At the r2SCAN level, BaFeAsO₆ in P312 (using the BaRuAsO₆ cell parameters) shows a maximum local spin moment of 2.538 μ_B.

According to HLE17, MnCd₃Se₄ in P4̄2m has a maximum local spin moment of 4.464 μ_B.

According to WC, NiSiO3 in R-3 (-2.25% uniaxial strain along [0001]) has a maximum local spin moment of 1.589 μ_B.

At the LDA level, MnAlF₅ in Immm shows a maximum local spin moment of 4.884 μ_B. In the lab, MnAlF5 (phase not stated) shows an ordered moment of 4.05 μB (for Mn, 1.2 K).